Within HSE06 hybrid DFT, a chlorine-for-silicon substitution (ClSi) (site 1 of 3) in orthorhombic barium silicide (space group Pnma) (3.12% Cl doping) is found to have a lattice constant a of 8.914 Å, a lattice constant b of 6.737 Å, a lattice constant c of 11.68 Å, a mean distance from the doped site to its 3 nearest neighbours of 3.135 Å and a change in volume per atom of 0.245 %.

Hf2Ni3CuAl2 (space group P3m1) was studied in r²SCAN+rVV10, where its formation energy equals -0.59 eV/atom.

The (11-20) surface of SnGe4S2Se3 (space group R3m) (5.9 Å film) was studied in HISS (remark: doubtful: the cells may differ in a second way, such as a distortion that only some of them made, so their differences needn't come from the stated change), where its ionization energy equals 4.96 eV.

Within rVV10, a sheet of Cu2Sb2Se5 (space group C2/m) (2 layers) is found to have a density of states within about 0.2 eV of the Fermi level of 0.588 states/eV per atom.

A tellurium-for-zinc substitution (TeZn) in zinc metagermanate ilmenite (1-in-8 replacement) was studied in HSE06 hybrid DFT (remark: doubtful: two programs disagree under PBEsol), where its computed widest gap near the Fermi level equals 1.960 eV.

Within r2SCAN meta-GGA, FePd2Cu(110) surface (space group P4/mmm) (5.8 Å thick) is found to have a density of states within about 0.2 eV of the Fermi level of 0.570 states/eV per atom and a largest spin moment on one atom of 3.469 μB.

A neutral sulfur-site vacancy (VS) in Hf2Zr2SSe7 (space group P3m1) (48-atom supercell) was studied in r²SCAN+D3(BJ) (remark: doubtful: the moment doesn't fit the electron count, so bands are partly filled on this k-mesh), where its net spin moment of the cell equals 1.125 μB and its largest spin moment on one atom equals 0.124 μB.

Within DFT (PBEsol), a chlorine-for-fluorine substitution (ClF) (next to 1 Mg and 2 Mn) in MgMnF4 (space group P21/c) (1-in-24 replacement) is found to have a computed widest gap near the Fermi level of 2.447 eV and a computed gap between filled and empty levels of 2.447 eV.